First-principles data

Compound & Space group & Method & Remark & Magnetic moment per atom [μ_B/atom] \\
\hline
Ba-Cd-Ga compound Ba$_{3}$CdGa & No. 63 & r2SCAN+rVV10 & - & 0.00 \\
Y-Ag-Zn compound Y$_{3}$Ag$_{2}$Zn$_{9}$ & No. 71 & r2SCAN+rVV10 & - & 0.00 \\
lanthanum gallium iodide (La$_{4}$GaI$_{5}$) & No. 12 & r2SCAN+rVV10 & - & 0.00 \\
Li-Pd compound LiPd$_{7}$ & No. 225 & DFT (r2SCAN) & the magnetic order is undecided & 0.20 \\
ordered NiGe$_{0.5}$Si$_{0.5}$ & No. 11 & r2SCAN+rVV10 & - & 0.00 \\
red lead (Pb$_{3}$O$_{4}$) & No. 135 & r2SCAN+rVV10 & - & 0.00 \\
Sr3CuZn3 & C2/m & DFT (r2SCAN) & - & 0.00 \\
NiAlSi & F-43m & DFT (r2SCAN) & - & 0.00 \\